Compound & Space group & Case & Theory & Remark & E_form [eV] \\
\hline
Ga2Sc2La & #139 & neutral vacant Sc site (Va_Sc), supercell size: 25 atoms, reference: pure elements & r²SCAN+rVV10+SOC & doubtful: it includes the strain energy of another functional's geometry & 2.07 \\
ordered Hf0.25Zr0.75N & #187 & neutral vacant N site (Va_N) (next to 6 Zr), supercell size: 32 atoms, reference: pure elements & LDA & doubtful: it includes the strain energy of another functional's geometry & 4.64 \\
VAu3Se4 & #215 & neutral vacant Au site (Va_Au), supercell size: 32 atoms, reference: pure elements & LDA & doubtful: it includes the strain energy of another functional's geometry & -0.48 \\
BaSr2S3 & P-3m1 & neutral Ba-on-Sr antisite, 24-atom cell, from the pure elements & SCAN+rVV10 & doubtful: it includes the strain energy of another functional's geometry & 0.15 \\
Sc5Si2Bi & #69 & neutral vacant Bi site (Va_Bi), supercell size: 32 atoms, reference: pure elements & r2SCAN & - & 3.92 \\
Cu6PdRh & #123 & neutral vacant Cu site (Va_Cu) (next to 8 Cu and 4 Rh), supercell size: 32 atoms, reference: pure elements & PBEsol & - & 1.66 \\
SnMnS4 & - & neutral vacant Mn site (Va_Mn) in a sheet, supercell size: 36 atoms, reference: pure elements & PBEsol & - & 5.25 \\
UY6O12 & #148 & neutral Li in an interstitial position (Li_i), supercell size: 38 atoms, reference: pure elements & r2SCAN & - & -1.55 \\
Zn2MgSSe2 & #119 & neutral vacant S site (Va_S), supercell size: 54 atoms, reference: pure elements & HSE06 & - & 4.08 \\
ZnLa3O & #74 & neutral vacant Zn site (Va_Zn), supercell size: 30 atoms, reference: pure elements & PBEsol & - & 1.90 \\
Ga4IrRu2Sr & #166 & neutral vacant Sr site (Va_Sr), supercell size: 32 atoms, reference: pure elements & optB88-vdW & doubtful: it includes the strain energy of another functional's geometry & 3.35 \\
LaHfAu2Ga2 & Amm2 & neutral Au vacancy, 24-atom cell, from the pure elements & r²SCAN+SOC & - & 2.26 \\
ordered InSe0.75S0.25 & #156 & neutral vacant In site (Va_In) (site 4 of 4), supercell size: 32 atoms, reference: pure elements & LDA & doubtful: it includes the strain energy of another functional's geometry & 2.89 \\
IrNbTa2 & #131 & neutral vacant Nb site (Va_Nb), supercell size: 32 atoms, reference: pure elements & PBEsol & - & 3.43 \\
YGa2AlN4 & Pmm2 & neutral Y-on-Ga antisite, 32-atom cell, from the pure elements & MACE-MPA-0 (machine-learned potential) & - & -1.68 \\
Al5CoY & #123 & neutral vacant Y site (Va_Y), supercell size: 28 atoms, reference: pure elements & OFR2 & doubtful: it includes the strain energy of another functional's geometry & 2.97 \\
ZnCd2S2Se & #146 & neutral vacant Zn site (Va_Zn) (next to 4 S), supercell size: 48 atoms, reference: pure elements & LDA & - & 3.78 \\
AlIn6PSb6 & #1 & neutral vacant Sb site (Va_Sb) (site 6 of 6), supercell size: 28 atoms, reference: pure elements & optB88-vdW & doubtful: it includes the strain energy of another functional's geometry & 1.70 \\
GaAgAu2Sc4 & #166 & neutral vacant Ag site (Va_Ag), supercell size: 32 atoms, reference: pure elements & PET-MAD-S 1.6 (machine-learned potential) & - & 0.89 \\
Pd3CaSr2Sb4 & #115 & neutral Pd antisite on the Sb site (Pd_Sb) (site 2 of 3), supercell size: 30 atoms, reference: pure elements & r2SCAN & - & 0.41 \\
TaHfB4 & #191 & neutral vacant Ta site (Va_Ta), supercell size: 54 atoms, reference: pure elements & GAM & doubtful: it includes the strain energy of another functional's geometry & 4.04 \\
Zn3IrSc4 & #123 & neutral vacant Zn site (Va_Zn) (site 1 of 3), supercell size: 32 atoms, reference: pure elements & HSE06 & doubtful: it includes the strain energy of another functional's geometry & 1.55 \\
Zn2RhLa6 & #189 & neutral Rh antisite on the Zn site (Rh_Zn), supercell size: 27 atoms, reference: pure elements & HSE06 & doubtful: it includes the strain energy of another functional's geometry & -1.13 \\
ZnNa2O2 & #14 & neutral O self-interstitial (O_i), supercell size: 40 atoms, reference: pure elements & PBEsol & - & 0.40 \\